compound; symmetry; case; method; remark; result
VW3; Fm-3m, no. 225; (110) surface plane, slab thickness = 8.8 Å; WC; doubtful; density of states within about 0.2 eV of the Fermi energy 0.717 states/eV per atom
Pd4Cu5; I4/mmm, no. 139; (110) surface plane, slab thickness = 5.7 Å; DFT-r2SCAN; doubtful; density of states within about 0.2 eV of the Fermi energy 0.458 states/eV per atom
TaAu2Cu; P4/mmm, no. 123; (110) surface plane, slab thickness = 8.2 Å; r2SCAN+SOC; -; density of states within about 0.2 eV of the Fermi energy 0.637 states/eV per atom
Ni2Si (dinickel silicide); Fm-3m, no. 225; (111) surface plane, slab thickness = 12.1 Å; DFT-PBEsol; -; density of states within about 0.2 eV of the Fermi energy 0.474 states/eV per atom
CoAuSn4; P4/mmm; (101) surface, 3.7 Å film; DFT-PBEsol; doubtful; density of states within about 0.2 eV of the Fermi energy 0.859 states/eV per atom
AuAg4; -; (110) film, about 9 Å thick ({210} on the underlying cubic axes), with In for the outermost Ag; BEEF-vdW; doubtful; density of states within about 0.2 eV of the Fermi energy 0.334 states/eV per atom
Mg4In4Sn; I4/mmm; (001) surface, 6.6 Å film; PBEsol+D3(BJ); doubtful; density of states within about 0.2 eV of the Fermi energy 0.522 states/eV per atom
Sr2AgGa; P4/mmm, no. 123; -; DFT-HSE06; -; density of states within about 0.2 eV of the Fermi energy 0.597 states/eV per atom
GeSi3C3Sn; Amm2; (010) surface, 17.2 Å film; DFT-HSE06; doubtful; density of states within about 0.2 eV of the Fermi energy 0.192 states/eV per atom
ZrCoNiZn; F-43m, no. 216; -; DFT-r2SCAN; -; "density of states within about 0.2 eV of the Fermi energy 0.814 states/eV per atom; average band velocity magnitude at E_F 3.129 10⁵ m/s"
CaLa2Ni2; Cmmm, no. 65; (100) surface plane, slab thickness = 6.2 Å; r2SCAN+rVV10; -; density of states within about 0.2 eV of the Fermi energy 0.978 states/eV per atom
Nb2CSe2; R-3m, no. 166; -; LDA (VWN); -; density of states within about 0.2 eV of the Fermi energy 0.227 states/eV per atom